Calculated properties

Task: estimate the r²SCAN result for HfTiTaN3 (space group P-3m1, trigonal).
Answer: formation energy per atom -1.65 eV/atom

Task: estimate the vdW-DF-cx result for HfAl (space group P-6m2, hexagonal) (uniaxially strained by +2% along [1-100]).
Answer: calculated Eg 0.00 eV